## low-density non-crystalline InGaZnO₄ (mass density 4.75 g/cm³), O atom (of a hydroxyl; neighbours Zn at 1.90 Å (which has 4 O), In at 2.42 Å (5 O); H at 0.965 Å; 0.97 Å from the defect) at interstitial H (charge -1; as a hydroxyl; nearest metals Zn at 2.5 Å, In at 2.9 Å, Ga at 3.3 Å, Ga at 3.4 Å and Zn at 3.6 Å)
LAK on r2SCAN geometries results
remark: such values missed their lab check; a learned potential made the glass; it may ionize in a larger cell; metals trap two of the electrons, and in HSE06 such forms are almost never as stable as charge +1
C_Q(¹⁷O): -7.19 MHz
electric field gradient asymmetry parameter: 0.60

## amorphous In-Ga-Zn-O (In:Ga:Zn = 1:2:1), O atom (bonded to 1 In, 2 Ga and 1 Zn; 3.79 Å from the defect) at interstitial H (charge -1; as a hydroxyl; nearest metals Zn at 2.5 Å, Zn at 2.5 Å, Zn at 2.5 Å, Ga at 3.2 Å and Ga at 3.2 Å)
LAK on r2SCAN geometries results
remark: such values missed their lab check; a learned potential made the glass; metals trap two of the electrons, and in HSE06 such forms are almost never as stable as charge +1; includes a lasting rearrangement of the glass
C_Q(¹⁷O): 1.98 MHz